We ran LDA on a bilayer of GaSe-type GaInS2 (S-Ga-In-S from the bottom) on SnSe2 in AbC BccB stacking (sites lettered from the bottom, anions in capitals, strained to a common lattice) (remark: not checked against measurements) and found that its energy relative to AbC AbbA stacking is 6.71 meV per unit cell, its interlayer spacing d (between the facing atomic planes) is 2.952 Å, its ΔV (top vacuum − bottom vacuum) is -276.5 mV, its rigid-layer shear (C) mode frequency is 15.5 cm-1 and its rigid-layer LBM frequency is 28.6 cm-1.

We ran optB86b-vdW on a bilayer of GaSe-type GaInSe2 (Se-Ga-In-Se from the bottom) on ZrSe2 midway between AbC AbbA and AbC BccB stacking (sites lettered from the bottom, anions in capitals, strained to a common lattice) (remark: not checked against measurements; sensitive to the choice of valence shells) and found that its energy relative to AbC AbbA stacking is 28.05 meV per unit cell and its interlayer spacing d (between the facing atomic planes) is 3.215 Å.

When a parallel bilayer of GaSe-type AlSe on PtSe2 in AbC BccB stacking (sites lettered from the bottom, anions in capitals, strained to a common lattice) is calculated with HSE06-D3(BJ) on r2SCAN+rVV10 geometries (remark: not checked against measurements; sensitive to the layer spacing, which this method didn't relax), the energy relative to AbC AbbA stacking is 9.91 meV per unit cell.

We ran r2SCAN+rVV10 on a bilayer of GaSe-type GaInS2 (S-In-Ga-S from the bottom) on ZrS2 with its upper layer shifted 1/6 of the cell's long diagonal from AbC CaaC stacking (sites lettered from the bottom, anions in capitals, strained to a common lattice, AbC AbbA is at 1/3) (remark: not checked against measurements) and found that its energy relative to AbC AbbA stacking is 44.03 meV per unit cell, its interlayer spacing d (between the facing atomic planes) is 3.374 Å and its ΔV (top vacuum − bottom vacuum) is 473.7 mV.

We ran r2SCAN+rVV10 on a bilayer of GaSe-type Ga2SeTe (Te-Ga-Ga-Se from the bottom) on ZrSe2 midway between AbC AbbA and AbC BccB stacking (sites lettered from the bottom, anions in capitals, strained to a common lattice) (remark: not checked against measurements; rough, as the gap is nearly or fully closed) and found that its energy relative to AbC AbbA stacking is 20.95 meV per unit cell, its interlayer spacing d (between the facing atomic planes) is 3.457 Å and its ΔV (top vacuum − bottom vacuum) is -219.3 mV.